Calculated properties

- Nb4InGeN2 in P-6m2, #187: PET-OMat-S (machine-learned potential) lowest Γ-point phonon frequency excluding acoustic modes (imaginary reported as negative) 77.84 1/cm
- ZrCr2SiC4 in P3m1, #156, using the TiCr2SiC4 cell parameters: DFT (PBEsol) lowest Γ-point phonon frequency excluding acoustic modes (imaginary reported as negative) 77.71 1/cm
- stannite Cu2ZnSiTe4 in I-42m: DFT (PBEsol) lowest Γ-point phonon frequency excluding acoustic modes (imaginary reported as negative) 52.22 1/cm
- Sr2SH2 in I4/mmm, #139: PET-MAD-S 1.6+D3(BJ) (machine-learned potential) lowest Γ-point phonon frequency excluding acoustic modes (imaginary reported as negative) 103.8 1/cm
- HfAl2Mn3 in P4/mmm, #123, +1.8% [100]/[001] shear strain: DFT (r2SCAN) lowest Γ-point phonon frequency excluding acoustic modes (imaginary reported as negative) 116.0 1/cm
- Ga4C3 in R-3m, +1.6% biaxial strain in the (0001) plane, other dimensions held: hybrid DFT (HSE06) lowest Γ-point phonon frequency excluding acoustic modes (imaginary reported as negative) 97.25 1/cm
- Pb6HfO8 in Fm-3m, #225: SevenNet-0 (machine-learned potential) lowest Γ-point phonon frequency excluding acoustic modes (imaginary reported as negative) -206.1 1/cm
- ZrIr2Ni in P4/mmm, #123: DFT (PBEsol) lowest Γ-point phonon frequency excluding acoustic modes (imaginary reported as negative) 138.7 1/cm, phonon-limited basal-plane resistivity at 300 K 11.15 μΩ·cm, 300 K lattice-scattering resistivity along c 14.62 μΩ·cm, electron-phonon coupling strength λ 0.298, electronic mean free path at T = 300 K 8.789 nm